Simulation summary

crystal  system  functional  remark  ΔBE C 1s vs. C bonded to 2 H, N and C in SiH2(NEt2)2(g) [eV]
α-cristobalite SiO2(101) with 4.9 single silanols per nm²  C atom (in C4H12NOSi; bonded to 2 H, N and C; one of 2 alike) of the adsorbed product of the step O-SiH2(NEt2)* + N2O → O-SiH(NEt2)(OH)* + N2 (earlier: SiH2(NEt2)2 binds at O-H and loses NEt2 as HNEt2), coverage 0.61 per nm²  HSE06 ΔSCF on r2SCAN+rVV10 geometries  not checked against measurements; the product may have lower forms  -0.18